Within DFT (PBEsol), yttrium scandium nitride (YScN2) (P3m1, #156) is found to have a lowest optical phonon at the zone centre (negative if imaginary) of 87.28 cm⁻¹.
L12 PdPt3 (using the Pt3Ag cell parameters) was studied in PBEsol+DMFT, where its largest lasting moment of a d shell in the paramagnet equals 0.115 μB, its largest instantaneous moment of a d shell equals 0.795 μB and its mass enhancement of the quasiparticles equals 1.059.
Within rVV10, MgSnO3 (magnesium metastannate) (P21/m, #11) (+3% biaxial strain parallel to (001), zero out-of-plane strain) is found to have an energy relative to the unstrained cell of 14.62 meV/atom and a mean in-plane stress, positive in tension of 5.186 GPa.
mercury aluminum lead bromide (HgAl2PbBr4) (C2/m, #12) was studied in r2SCAN meta-GGA, where its mean distance from the Al site to its 8 nearest neighbours equals 3.292 Å.